First-principles data

PBEsol gives the band of the O-H stretch of hydrogen-bonded OH bonded to Ge (the higher in wavenumber of 2 such; one mode per cell) at the reacting site after the step Ge-O-H* + Hf(NMe2)4 → Ge-O-Hf(NMe2)3* + HNMe2 (earlier: GeCl4 binds at O-H and loses Cl as HCl, then H2O replaces the grafted group's Cl with OH, releasing HCl (three times)) on (101)-oriented alpha-cristobalite SiO2 with 4.9 Q3 Si-OH surface sites per nm² (lateral cell size 1.6 nm²) (remark: the product may have lower forms) a mean length of the stretching bonds of 1.006 Å.
r2SCAN+rVV10 predicts that the band of the Al-Si stretch of Si bonded to Al and three C (mixed with the motion of the slab's own bonds; 2 modes per cell) at the reacting site before the step SiMe3* → SiMe2* + Me* (earlier: SiMe3(NMe2) dissociates at its bond to NMe2) on bare Al(111) (1.1 nm² cell) has a mean length of the stretching bonds of 2.510 Å, a Cartesian force constant between the bond's two atoms (along the bond) of 5.5 eV/Å² and a share of the named motion in the band of 28 %.
r2SCAN+rVV10 predicts that the band of the N-H stretch of hydrogen-bonded NH2 bonded to Hf and Si (one mode per cell) at the reacting site after the step N-H* + HfI4 → N-HfI3* + HI on β-Si3N4(0001) surface terminated with 6.0 NH2 and 6.0 NH per nm² (lateral cell size 1.5 nm²) (remark: the product may have lower forms) has a mean length of the stretching bonds of 1.035 Å, a Cartesian force constant between the bond's two atoms (along the bond) of 33.2 eV/Å² and a hydrogen-bond length from H to N of 2.05 Å.
PBEsol predicts that the band of the Hf-O stretch of O bonded to Hf and Mo (mixed with the antisymmetric Hf-O stretch of O bonded to three Hf and Mo; the higher in wavenumber of 2 such; 2 modes per cell) at the reacting site after the step O-H* + O-MoO2Cl* → (O)2MoO2* + HCl (earlier: MoO2Cl2 binds at O-H and loses Cl as HCl) on hydroxylated monoclinic HfO2(-111) with terminal and bridging OH densities of 2.3 and 2.3 nm⁻² respectively (lateral cell size 1.3 nm²) (remark: other bonds also changed, which the equation doesn't show; the product may have lower forms) has a mean length of the stretching bonds of 2.089 Å.
PBEsol gives the band of the C-C stretch of CH bonded to two C and Ru (the highest in wavenumber of 5 such; 2 modes per cell) at the reacting site after the step RuCp2 → Ru(C5H5)* + C5H5* on bare Ru(0001) (1.0 nm² cell) (remark: the product may have lower forms) a mean length of the stretching bonds of 1.429 Å.
PBEsol gives the band of the antisymmetric Ge-H stretch of GeH3 bonded to Si (2 modes per cell) at the reacting site after the step Ge2H6(g) → GeH3* + GeH3* (at the two atoms of one dimer (bare Si and bare Sn)) on otherwise H-terminated Si(001)-2×1 (lateral cell size 2.4 nm²) (remark: the product may have lower forms) a mean length of the stretching bonds of 1.537 Å.
PBEsol predicts that the band of the symmetric Rh-Si stretch of SiH bonded to three Rh (one mode per cell) at the reacting site before the step SiH3* → SiH2* + H* (earlier: SiH4 dissociates at its bond to H) on bare Rh(111) (1.0 nm² cell) (remark: two H had left the Si atom beforehand, which the equation doesn't show) has a mean length of the stretching bonds of 2.285 Å.
rev-vdW-DF2 predicts that the band of the Hf-Cl stretch of Cl bonded to Hf and W (mixed with the W-O stretch of O bonded to Hf and two W; one mode per cell) at the reacting site after the step HfCl4 → HfCl3* + Cl* on half a monolayer of O in threefold-hollow sites on W(110), 2×1 (lateral cell size 1.1 nm²) (remark: the product may have lower forms) has a mean length of the stretching bonds of 2.446 Å.
PBEsol predicts that the band of the antisymmetric C-H stretch of CH3 bonded to Si (the higher in wavenumber of 2 such; 3 modes per cell) at the reacting site after the step O-H* + O-SiMe2(NMe2)* → (O)2SiMe2* + HNMe2 (earlier: SiMe2(NMe2)2 binds at O-H and loses NMe2 as HNMe2) on amorphous InGaZnO4 with 6.9 OH per nm² (1.2 nm² cell) (remark: one small patch, and a learned potential made the glass; the product may have lower forms) has a mean length of the stretching bonds of 1.103 Å.